First-principles data

transition-state theory on rev-vdW-DF2//r2SCAN+rVV10 (no better than guessing on published processes) predicts that the initial uptake of MoOCl4 after the inhibitor butanethiol (100 Pa; a full layer wherever it stays) on uncovered TiN(100) compared with amorphous SiO₂ having an OH density of 4.1 nm⁻² (precursor gas at 10 Pa) (remark: this method missed its lab check on sticking probabilities; first steps on ideal surfaces, not a film's selectivity; one patch of a glass that a learned potential made; the limits are for a further step that takes 1 s or no time; the slab has a lower form; this approach missed its lab check on selectivity; uptake on TiN(100) is rough) has a lower limit of log10 of the uptake rate on TiN(100) over that on SiO₂ at 250 °C of -22.4, a lower limit of log10 of the uptake rate on TiN(100) over that on SiO₂ at 400 °C of -20.3, a lower limit of log10 of the uptake rate on TiN(100) over that on SiO₂ at 550 °C of -19.1, an upper bound on log10(r_TiN(100)/r_SiO₂) at 250 °C of -16.8, an upper bound on log10(r_TiN(100)/r_SiO₂) at 400 °C of -13.3 and an upper bound on log10(r_TiN(100)/r_SiO₂) at 550 °C of -11.0.